First-principles data

When triclinic V4O5F7 (P1, No. 1) is calculated with r²SCAN+U, the ΔE to next VB (same spin) is 0.12 eV.